Compound  Space group  Case  Functional  Remark  Result
Sc₂S  #164  -  HSE06 hybrid DFT  doubtful: it includes the strain energy of another functional's geometry  E_form -1.37 eV/atom
potassium hydride  #221  on the lattice of RbH  HSE06 hybrid DFT  without LO-TO splitting  highest-frequency Γ mode without LO–TO splitting 204 cm-1
YPt₂Pd  #123  -  HISS  -  lowest q = 0 optical phonon frequency ν_opt (minus sign if imaginary) 117.9 cm-1
Pb₄CdS₄Se  #160  -  r²SCAN+rVV10  -  harmonic mean of the directional hole effective masses 0.233 m_0